R3c LiNbO3(11-20) on R-3 ZnSnF6(11-20) by r2SCAN+rVV10 with HSE06 band edges → Ev(LiNbO3) - Ev(ZnSnF6) 1.57 eV, Ec(LiNbO3) - Ec(ZnSnF6) 0.285 eV
Fm-3m BaS(100) on Pcca BiGaO3(100) by r2SCAN+rVV10 with HSE06 band edges → Ev(BaS) - Ev(BiGaO3) 0.973 eV, Ec(BaS) - Ec(BiGaO3) 1.10 eV
hexagonal boron nitride (0001)/trigonal SrGeTeO6(0001) stack by r2SCAN+rVV10 with HSE06 band edges → Ev(BN) - Ev(SrGeTeO6) -0.932 eV, Ec(BN) - Ec(SrGeTeO6) -0.662 eV
cubic potassium magnesium fluoride (100)/cubic barium stannate (100) stack by r2SCAN+rVV10 with HSE06 band edges → Ev(KMgF3) - Ev(BaSnO3) -3.55 eV, Ec(KMgF3) - Ec(BaSnO3) 3.66 eV
rock-salt sodium iodide (110)/palmierite-type barium orthovanadate (01-12) stack by r2SCAN+rVV10 with HSE06 band edges → Ev(NaI) - Ev(Ba3V2O8) 1.29 eV, Ec(NaI) - Ec(Ba3V2O8) 0.419 eV
Fm-3m KCl(100) on I-42d CuAlS2(110) by r2SCAN+rVV10 with HSE06 band edges → Ev(KCl) - Ev(CuAlS2) -2.80 eV, Ec(KCl) - Ec(CuAlS2) 0.661 eV
P63mc AlN(10-10) on R-3m RbLaO2(0001) by r2SCAN+rVV10 with HSE06 band edges → Ev(AlN) - Ev(RbLaO2) -3.60 eV, Ec(AlN) - Ec(RbLaO2) -2.70 eV
Pm-3m KMgF3(100) on F-43m CdS(110) by r2SCAN+rVV10 with HSE06 band edges → Ev(KMgF3) - Ev(CdS) -3.51 eV, Ec(KMgF3) - Ec(CdS) 4.18 eV
cubic zinc gallate (111)/hexagonal zinc oxide (11-20) stack by r2SCAN+rVV10 with HSE06 band edges → Ev(ZnGa2O4) - Ev(ZnO) -0.258 eV, Ec(ZnGa2O4) - Ec(ZnO) 1.64 eV
Pm-3m KZnF3(100) on Fd-3m ZnCr2O4(100) by r2SCAN+rVV10 with HSE06 band edges → Ev(KZnF3) - Ev(ZnCr2O4) -2.55 eV, Ec(KZnF3) - Ec(ZnCr2O4) -0.432 eV
rock-salt potassium fluoride (100)/γ-Bi2MoO6(100) stack by r2SCAN+rVV10 with HSE06 band edges → Ev(KF) - Ev(Bi2MoO6) -2.25 eV, Ec(KF) - Ec(Bi2MoO6) 3.11 eV
tetragonal tin monoxide (001)/rock-salt magnesium oxide (100) stack by r2SCAN+rVV10 with HSE06 band edges → Ev(SnO) - Ev(MgO) 1.91 eV, Ec(SnO) - Ec(MgO) -4.54 eV